HSE06 on r2SCAN geometries run on C2/m β-Ga2O3 with 4.17% Mn-for-Ga substitution (1.6×10²¹ dopants per cm³), neutral dopants periodically arranged on C_s sites with 6-fold oxygen coordination, undoped lattice constants from r2SCAN, SOC omitted (remark: not checked against measurements; another form is close in energy, and other methods may prefer it) finished: Mn share of the CB edge = 2.6 %, energy of the minority-spin conduction band edge relative to the majority-spin edge = 0.009 eV